Calculated properties

Within PBEsol, L10 PdAu (space group P4/mmm) (remark: doubtful: it includes the strain energy of another functional's geometry) is found to have a ΔH$_{mix}$ from the Fm$\bar{3}$m end members Pd and Au of -81.04 meV atom⁻¹.